{"formula": "In6TeSe2S3", "sg": "Cm", "case": "sheet, number of layers: 1", "xc": "MACE-MPA-0+D3(BJ) (machine-learned potential)", "cleaving energy [J/m2]": 0.27}
{"formula": "rutile-type SiO2(100) surface", "case": "t_film = 12.7 Å", "xc": "PBE", "electron affinity [eV]": 4.00, "measured": "SiO2 (phase not stated): electron affinity 0.9 eV"}
{"formula": "ordered Sb2Se1.5TeS0.5", "sg": "Pm", "xc": "HSE06", "computed energy band gap [eV]": 0.43}
{"formula": "B1 PbTe", "case": "neutral interstitial lithium atom (Li_i), 32-atom host supercell, Pb-rich regime", "xc": "PBEsol", "E_form [eV]": -0.29}
{"formula": "CaF2-type CoSi2(111) surface", "case": "t_film = 12.3 Å", "xc": "PBEsol", "average nearest-neighbor distance [Å]": 2.280, "distance between the top and bottom atomic planes of the slab [Å]": 10.48, "minimum interatomic distance [Å]": 2.266}
{"formula": "CaAl2PbSi(11-20) surface", "sg": "P3m1", "case": "t_film = 6.5 Å", "xc": "PBE", "average nearest-neighbor distance [Å]": 2.680, "distance between the top and bottom atomic planes of the slab [Å]": 5.505, "minimum interatomic distance [Å]": 2.472}
{"formula": "ordered Hg4.5Zn4.5PS8", "sg": "Cm", "case": "closely spaced dopants", "xc": "CHGNet 0.3.0+D3(BJ) (machine-learned potential)", "pair association energy (negative favors association) [eV]": 0.447}
{"formula": "InAl5Sb6", "sg": "C222", "case": "neutral H interstitial, 24-atom cell, from the pure elements", "xc": "PBE+D3(BJ)", "remark": "doubtful: it includes the strain energy of another functional's geometry", "E_form [eV]": 1.24}